Computed values

AlIn₂Sc₄N₇ (Imm2) | r²SCAN | lattice constant a 3.176 Å | lattice constant b 4.522 Å | lattice constant c 22.10 Å
Pd₅ZrAs (P4/mmm), Ta_Zr defect, 1 out of 4 | GGA-PBEsol | substitution energy 1.70 eV
TiNaCs₂Cl₆, film, in (110) orientation,, ≈11 Å thick, Cl → F substitution at the outermost Cl sites | HSE06 | electron affinity 3.30 eV
Mo₂NbTi (P4/mmm), Pb_Mo defect, 1 out of 16 | HSEsol | density of states within about 0.4 eV of the Fermi level 0.815 states/eV per atom
ScBr₂I (C2/m), nanosheet, 2-layer slab | HSE06+D3 | cleavage energy 0.13 J/m²
Sr2CuCrO3S (P4/nmm) | GGA-PBEsol | largest spin moment on one atom 2.335 μB
(10-10) BiKTe₂ surface (R-3m), 3.9 Å slab | PBEsol+D3(BJ) (remark: doubtful: it includes the strain energy of another functional's geometry) | surface energy 0.58 J/m²
BiZnTi, film, in (001) orientation,, ~14 Å thick ({001} of the parent tetragonal lattice), outermost Bi replaced by As | r²SCAN | density of states within about 0.2 eV of the Fermi level 0.549 states/eV per atom
(001) AlTi₂O₅ surface (Cmcm), 4.8 Å slab | GGA-PBEsol | density of states within about 0.2 eV of the Fermi level 0.580 states/eV per atom
MnCa₂Br₆ (C2/m), nanosheet, 1L | HSE12s | mean electron effective mass 0.79 electron masses
(11-20) HgCs₄P₂ surface (R-3m), 6.1 Å slab | HSE06 | surface energy 0.15 J/m²
(010) In₃BiSe₆ surface (P2₁/m), 4.1 Å slab | r²SCAN | mean distance to the nearest neighbour 2.572 Å | distance between the film's outermost nuclei 4.249 Å | shortest distance between two atoms 2.455 Å
(100) InMg₂NaSe₄ surface (I-42m), 15.6 Å slab | HSE06 | surface energy 0.58 J/m²
In₄AgNi (P4/mmm), neutral Ni_In defect, cell size N_atoms = 24 | r²SCAN | mean outward shift of the defect site's first shell of neighbours -0.137 Å | largest shift of a host atom 0.306 Å
La₈SiBi₅ (I-4), neutral Siᵢ defect, relative to the pure elements, supercell of 28 atoms | LDA (remark: doubtful: it includes the strain energy of another functional's geometry) | formation energy -0.50 eV
Sn₆Co₄VMn (Immm) | SevenNet-0 (machine-learned potential) | bulk modulus 129 GPa
PdTi₂Si₂ (P4/mbm), neutral Si_Ti defect, cell size N_atoms = 30 | HSE06 | density of states within about 0.4 eV of the Fermi level 0.389 states/eV per atom
Al₃Cu₂PtCo₂ (Pmm2) | r²SCAN | theoretical band gap 0.00 eV
NaGeBiTe₃ (P3m1), neutral Biᵢ defect, cell size N_atoms = 24 | LDA (remark: doubtful: the moment doesn't fit the electron count, so bands are partly filled on this k-mesh) | net spin moment of the cell 0.505 μB | largest spin moment on one atom 0.118 μB
TaZrHfTeSe₅ (Cm) | HSE06+D3(BJ) | theoretical band gap 0.00 eV
(001) Sc₂Y₃ surface (C2/c), 4.1 Å slab | HSE06 | work function 3.03 eV
VTa₂O₆ (P-31m) | PBEsol+U | largest spin moment on one atom 2.652 μB
Ca5MgS6 (C2/m) | HSEsol | theoretical widest gap near the Fermi level 3.433 eV | theoretical gap between filled and empty levels 3.433 eV
(010) Sn₂SrRb₂Se₄ surface (C2/m), 8.4 Å slab | HISS | electron affinity 2.48 eV